Simulation summary

HCHO–ScSi(010) adsorption system (scandium/silicon surface termination, Miller indices in the c < a < b setting) by rev-vdW-DF2 → minimum bond length from adsorbed-species carbon to surface scandium 2.26 Å, minimum bond length from adsorbed-species oxygen to surface scandium 1.96 Å, r(C–H) within the adsorbate 1.13 Å, r(C–O) within the adsorbate 1.37 Å